{"compound": "(010)-oriented Y4N2Te3 surface", "space_group": "C2/m", "system": "thickness t = 8.1 Å", "method": "HLE16", "ionization potential [eV]": 5.15}
{"compound": "SrRhCoSi2", "space_group": "I-4m2", "system": "(100) surface, 6.0 Å film", "method": "DFT-PBEsol", "work function [eV]": 3.78}
{"compound": "Au4In2Sb", "space_group": "P2_1/m", "system": "neutral In_Au (10-fold site), simulation box of 28 atoms", "method": "DFT (LDA)", "density of states within about 0.4 eV of the Fermi level [states/eV per atom]": 0.398}
{"compound": "HfPd5In4", "space_group": "P4/mmm", "method": "DFT-HSE06", "computed band gap [eV]": 0.00}